## near-interface C dangling bond backed by three Si, SiO2 on the polar faces of 4H-SiC, model 3, 0.7 Å into the 4H-SiC from interface 2, the C face, (000-1), of 4H-SiC against SiO2, total charge 0, reaction: C• + H2 → C-H + H
LC-ωPBE results
remark: one path at one site in one model; the same calculation in HSE06 missed its lab check
initial-state energy relative to the isolated neutral dangling bond and gas-phase H2: 0.16 eV
energy at the top of the minimum-energy path relative to the unreacted neutral dangling bond and isolated H2: 0.52 eV
energy of the final state with respect to the neutral dangling bond plus free H2: 0.13 eV
total-energy change from separated reactants to separated products: -0.03 eV